Computed values

AlSb (No. 216), cleavage along the (110) plane, cleaved between atomic layers 2.18 Å apart, each surface terminated by both Al and Sb | r2SCAN meta-GGA | density of broken bonds: 7.4 per nm² | longitudinal elastic stiffness along the plane's normal: 105 GPa
bare Cu2O(111), reaction Si2Cl6 → SiCl3* + SiCl3* (dissociative adsorption; SiCl3 = trichlorosilyl), 1.24 nm² cell | HSE06-D3(BJ)//r2SCAN+rVV10 | calculated gap of the thin slab with its surface states (before the step): 2.05 eV | highest occupied level of the slab (before the step, relative to vacuum): -5.84 eV | lowest unoccupied level of the slab (before the step, relative to vacuum): -3.79 eV
ordered In0.5Al0.5P (No. 115), W_Al center | r2SCAN meta-GGA (remark: the spin is unsure) | unpaired electrons (charge +2): 1 | unpaired electrons (charge +1): 2 | unpaired electrons (charge -1): 0.0 | local moment on the W atom (charge +2, in its PAW sphere): 0.78 μB | local moment on the W atom (charge +1, in its PAW sphere): 1.46 μB
diamond(100)-(2×1), with one H on each dimer atom, after adsorbing 4.0 HF per nm², reaction HF(g) → HF(surface, split or whole), 1.01 nm² cell | r2SCAN+rVV10 (remark: this method missed its lab check on metals; a rebuilt layer, which a real surface needn't reach) | mean reaction energy (from zero up to this coverage): -0.10 eV | mean reaction energy (from 3.0 per nm² up to this coverage): -0.48 eV
amorphous In-Ga-Zn-O (In:Ga:Zn = 3:1:1), In atom (bonded to 6 O; 3.65 Å from the defect) at an O vacancy holding one H (charge -1; as H on metal; the missing O was bonded to 2 In and 2 Zn; nearest metals Zn at 1.7 Å, Zn at 1.9 Å, In at 2.4 Å, Zn at 2.5 Å and Ga at 3.2 Å) | LAK on r2SCAN geometries (remark: such values missed their lab check, which had only other elements; a learned potential made the glass; it may ionize in a larger cell; metals trap two of the electrons, and in HSE06 such forms are almost never as stable as charge +1; includes a lasting rearrangement of the glass) | quadrupole coupling C_Q of ¹¹⁵In: -168 MHz
AlAs, C_As-Si_Al associate, defect charge 0, point group C3v | PBEsol at r2SCAN's lattice (remark: further local modes may be missing) | bond length C-Si (at the defect, 64-site cell, one k-point): 1.912 Å
bare Ru(0001), band of the symmetric Ru-Si stretch of SiH bonded to three Ru (one mode per cell) at the reacting site before the step SiH3* → SiH2* + H* (earlier: SiH4 dissociates at its bond to H), 1.0 nm² cell | DFT (PBEsol) (remark: such values missed their lab check in r2SCAN+rVV10; other bonds also changed, which the equation doesn't show) | harmonic wavenumber: 407 cm-1
pre-reaction complex of the gas-phase protolysis SiF(OCH3)3 + HF → SiF2(OCH3)2 + CH3OH, spin multiplicity 1 | PBE0-D3(BJ)//ωB97X-D3(BJ) (remark: not checked against measurements) | enthalpy at 298 K relative to the separated reactants: -35.1 kJ/mol